Compound, System, Functional, Remark, Hf(film)–Si(electrode) contacts per unit interface area [per nm²], "Minimum d(Hf–Si) across the interface (film Hf, electrode Si) [Å]", "Average Hf–Si contact length (Hf in the film, Si in the electrode) [Å]"
short-circuited CoSi2(001)/Hf0.5Zr0.5O2(001)/CoSi2(001) capacitor with a ferroelectric Pca2_1 film and Si-terminated electrodes, "8 cation planes thick, ordered alloy, fluorite-type CoSi2 strained to fit the film, abrupt single-domain model, polarization counted from cubic fluorite, with 1/2 O added and 1/2 H added for each outermost cation at its top interface, polarized toward the top interface, at the interface that the polarization points away from", r²SCAN+rVV10, not checked against measurements; the electrode is strained by up to 5.1%; an electrode reconstructed, 11.4, 3.18, 3.30